| Crystal | Symmetry | Theory | Remark | CBM effective mass [mₑ] |
|---|---|---|---|---|
| tetragonal ordered KCsS0.5Se0.5 | P4mm | DFT-r2SCAN | - | 0.38 |
| tetragonal RbNa2CuO2 | I4/mmm | DFT-r2SCAN | - | 0.70 |
| Sc2S2Se | Immm | WC | doubtful | 0.42 |
| orthorhombic Li2ZnCl2Br2 | Cmmm | DFT-HSE06 | - | 0.53 |
| BaAs2Bi | C2/m | HISS | - | 0.30 |
| MgCd2Zn3Se6 | P3m1 | DFT-r2SCAN | - | 0.13 |
| monoclinic SrLa2F8 | C2/m | DFT-PBEsol | doubtful | 1.85 |
| cubic CsRbTe | F-43m | WC | - | 0.31 |